Calculated properties

We ran GLLB-SC on cubic K2TeBr6 and found that its directional harmonic mean hole mass ⟨1/mh*⟩⁻¹ is 1.619 m_e.

We ran GGA-PBEsol on LaFePtGe2 (space group I-4m2) and found that its density of states within about 0.2 eV of the Fermi energy is 0.950 states/eV per atom, its spin polarisation in the vicinity of the Fermi level is -39.66 % and its maximum atom-resolved spin moment is 2.241 μ_B.

We ran HSEsol on Mn2NF (space group R-3m) (remark: not the ground state) and found that its total magnetic moment per atom is 2.1 μB per atom.

When Al7P4As3 (space group R3m) (R3m order with 43% unlike pairs) is calculated with GGA-PBE, the heat of formation is -0.6 eV/atom.